We ran r2SCAN+rVV10 with HSE06 band edges on NdCd (100)/SnO (001) (remark: this method failed a lab check: a barrier's change between two metals on one substrate; 4f levels left out) and found that its Schottky barrier to the conduction band is -0.06 eV and its Schottky barrier to the valence band is 0.30 eV.
When R-3m PdCoO2(01-12) on Cmcm Sr2Ta2O7(010) is calculated with r2SCAN+rVV10 with HSE06 band edges (remark: this method failed a lab check: a barrier's change between two metals on one substrate), the Schottky barrier to the conduction band is 0.05 eV and the Schottky barrier to the valence band is 4.31 eV.
When a-Si0.6In0.4O1.8/4H-SiC is calculated with r2SCAN with hybrid band edges (remark: a learned potential made the glass; this method failed a lab check: barrier for electrons), the electron tunneling barrier is -0.571 eV.
When the La2O3 (0001) (A-type sesquioxide structure)/CuAu (101) interface is calculated with r2SCAN+rVV10 with HSE06 band edges, the Schottky barrier to the conduction band is 2.68 eV.
We ran DFT (r2SCAN) on the PtSi/Si interface with PtSi(110) ∥ Si(111) (remark: an idealized interface; this method failed its lab check) and found that its electron SBH is 0.39 eV and its hole Schottky barrier height is 0.38 eV.
We ran r2SCAN+rVV10 with HSE06 band edges on the Sc2Si2O7 (111) (thortveitite structure)/Os (0001) interface and found that its Schottky barrier to the conduction band is 2.41 eV.
When a-Sr0.7Al0.3O0.99N0.11/Ge is calculated with r2SCAN with hybrid band edges (remark: a learned potential made the glass; this method failed its lab check), the electron tunneling barrier is 1.795 eV and the hole tunneling barrier is 1.622 eV.
When ScCu2Ga on Ga2AsP(110) is calculated with r2SCAN with HSE06 band edges (remark: this method failed its lab check), the Schottky barrier to the conduction band is 0.79 eV and the Schottky barrier to the valence band is 1.02 eV.